Simulation summary

ordered In₀.₁₂₅Al₀.₈₇₅N (Cm), cobalt in an interstitial position, ordered alloy by DD-RSH-CAM => shortest Co–N separation, defect charge +2 1.99 angstrom, shortest Co–N separation, defect charge +1 2.11 angstrom